## LaScGa4 (No. 191)
HSE06 results
lowest optical phonon frequency at Γ (imaginary shown as negative): 45.02 cm⁻¹

## Ca6Se3S2 (No. 12)
PBEsol results
lowest optical phonon frequency at Γ (imaginary shown as negative): 106.0 cm⁻¹

## Nb2Mo3 (I4/mmm)
r2SCAN results
lowest optical phonon frequency at Γ (imaginary shown as negative): 109.5 cm⁻¹
ρab (phonon-limited, 300 K): 4.993 μΩ·cm
phonon contribution to the c-axis resistivity at 300 K: 6.232 μΩ·cm
electron-phonon coupling strength λ: 0.266
300 K electron mean free path: 16.74 nm
measured: Nb0.4Mo0.6 (alloy, bcc, Im-3m): electron–phonon coupling constant 0.31 (by McMillan's formula)

## cubic Laves phase LaMg2
PBEsol results
lowest optical phonon frequency at Γ (imaginary shown as negative): 55.30 cm⁻¹